Calculated properties

Formula  Symmetry  Method  Result
Sr3Al2HfO9  No. 164  r²SCAN  d ln μ/d ln V of the magnetic moment μ 0.22; bulk modulus 164 GPa
AcPuN2I  P21/m  r2SCAN+rVV10 shifted to the HSE06 gap  calculated absorption onset relative to the band gap 0.01 eV; lowest photon energy with direct absorption coefficient α_dir ≥ 10 μm⁻¹ 2.21 eV; direct contribution to the absorption coefficient at 589 nm 9.1 per μm; ideal PCE at 0.5 μm absorber thickness (direct transitions only) 25.1 %
GdOsB4  No. 55  r²SCAN  Gd 5d projected DOS at the Fermi level (states/eV per Gd atom) 0.14; Gd 4f projected DOS at the Fermi level (states/eV per Gd atom) 0.029; Os 5d projected DOS at the Fermi level (states/eV per Os atom) 0.34; B 2p projected DOS at the Fermi level (states/eV per B atom) 0.070
GdTc2P2  No. 139  r²SCAN  density of states at the Fermi level 0.55 per eV per atom
W5Mo7  P2/m  r²SCAN  plasma energy ħω_p 7.66 eV; v_F,rms 8.70 ×10⁵ m/s; resistivity–mean free path product (ρλ) 7.68 ×10⁻¹⁶ Ω m²; ω_p,min 7.63 eV; maximum plasma energy ħω_p 7.68 eV; figure of merit ρλ along the optimal transport axis 7.52 ×10⁻¹⁶ Ω m²
LiV3I8  No. 166  r2SCAN+U+rVV10  DOS at E_F with SOC 0.46 per eV per atom
La4GeAs2S  No. 10  r2SCAN+rVV10  elastic stiffness C46 17.5 GPa
LaAlGe  No. 109  r²SCAN  average net Bader charge per La atom 1.35 e; average net Bader charge per Al atom 0.90 e; average net Bader charge per Ge atom -2.24 e
Fr2LiAmI6  No. 225  r2SCAN+rVV10  electron effective mass for density of states calculations 1.8 m_0; conduction-band effective DOS at 300 K 5.8e+19 cm⁻³; spacing of the two lowest conduction bands in the spin channel of the CBM 3.25 eV; energy of the opposite-spin conduction band minimum above the CBM 2.89 eV; effective hole mass 1.5 m_0; m_dh* 3.9 m_0
Na2SrSn4  No. 15  r²SCAN  shortest Sn–Sn distance 2.95 Å; closest Na–Sn contact distance 3.20 Å; closest Sr–Sn contact distance 3.57 Å
BiMnS2Br  No. 12  r²SCAN  total magnetic moment per atom 0.00 μB/atom
Pu3Ir4P4  Immm  r²SCAN  closest Ir–P contact distance 2.30 Å; shortest P–P distance 2.33 Å; closest Pu–P contact distance 3.02 Å
Sc2CrRe3  No. 166  r²SCAN  Sc 3d projected DOS at the Fermi level (states/eV per Sc atom) 0.47; Cr 3d projected DOS at the Fermi level (states/eV per Cr atom) 0.46; Re 5d projected DOS at the Fermi level (states/eV per Re atom) 0.34
Y3Ir9Sn3Si2  P-62m  r²SCAN  DOS at E_F with SOC 0.29 per eV per atom
ZrRhPt6  No. 123  r²SCAN  total magnetic moment per atom 0.24 μB/atom
Mg3Ru3Ga2B  P-62m  r²SCAN  principal EFG component V_zz at the B site -0.07 ×10²¹ V/m²; EFG asymmetry (B) 0.00; magnitude of C_Q(B) 0.071 MHz; highest pure quadrupole resonance frequency of boron 0.036 MHz
YNi2Si2  No. 139  r²SCAN  plasma energy ħω_p 5.07 eV; v_F,rms 4.88 ×10⁵ m/s; resistivity–mean free path product (ρλ) 10.4 ×10⁻¹⁶ Ω m²; ω_p,min 4.62 eV; maximum plasma energy ħω_p 5.86 eV; figure of merit ρλ along the optimal transport axis 8.50 ×10⁻¹⁶ Ω m²
C5H8N2O5  No. 2  r2SCAN + SOC  VB spin splitting 0.00 meV; valence-band spin-splitting coefficient α 0.00 eV Å; conduction-band spin splitting 0.00 meV; linear spin-splitting coefficient of the conduction band 0.00 eV Å
Ni2InS3  No. 164  r²SCAN  principal EFG component V_zz at the In site -11.0 ×10²¹ V/m²; EFG asymmetry (In) 0.05; magnitude of C_Q(In) 205 MHz; highest pure quadrupole resonance frequency of indium 34.1 MHz; principal EFG component V_zz at the S site -4.24 ×10²¹ V/m²; EFG asymmetry (S) 0.93
BiFe2Cl8  No. 12  r2SCAN+U+rVV10  antiferromagnetic transition temperature 25 K; MFA critical temperature T_c 147 K; Weiss temperature θ_W 102 K; magnon band width 32 meV; maximum spin wave speed c_max 1.6 km s⁻¹; magnon velocity (minimum) 0.91 km s⁻¹
tetragonal KSbF6  No. 132  r²SCAN  closest Sb–F contact distance 1.89 Å; closest K–F contact distance 2.60 Å
6H-CaAlSi  -  r²SCAN  formation enthalpy -0.44 eV atom⁻¹
AlTi4S8  No. 166  r²SCAN  closest Ti–S contact distance 2.41 Å; closest Al–S contact distance 2.44 Å
C17H8F3N5  P-1  r2SCAN+rVV10  energy above the convex hull 384 meV atom⁻¹; cohesive energy per atom 5.41 eV atom⁻¹; ρ 1.60 g/cc